First-principles data

1. ZnO, Cu incorporated on the Zn sublattice, charge state +1, 2 unpaired electrons, free-carrier scattering neglected, defect concentration 1 × 10²⁰ cm⁻³: PBEsol (partly with r2SCAN force constants) + T-matrix and Boltzmann transport (remark: the same calculation in r2SCAN missed its lab check on dopants that give free carriers; leaves out scattering by the defect's spin or reorientation; the change in the bonds probably reaches beyond the atoms calculated; from a small supercell, whose images affect the defect strongly; sensitive to a small gap between the defect's levels) average mass-only phonon-defect scattering rate at 1.5 THz 0.00084 ns⁻¹, average mass-only phonon-defect scattering rate at 2 THz 0.0032 ns⁻¹, average mass-only phonon-defect scattering rate at 3 THz 0.045 ns⁻¹, average mass-only phonon-defect scattering rate at 4 THz 0.065 ns⁻¹
2. vacuum-separated ZrO2 (001) slab containing 6 cation planes and constructed from the non-centrosymmetric orthorhombic structure (space group Pca2_1), polar axis along c, 1×2 supercell (53 Å²) with 2 OH⁻ adsorbed on the positive surface and 2 H⁺ on the negative surface, 2 Nd substituting for Zr and 1 oxygen vacancy, dopants in the outermost cation layer of the negative polar surface: LDA on r2SCAN+rVV10 geometries (remark: not checked against measurements; sensitive to the arrangement of H) vacuum-level offset of the doped film minus that of the undoped film (positively polarized surface relative to negatively polarized surface) -0.20 eV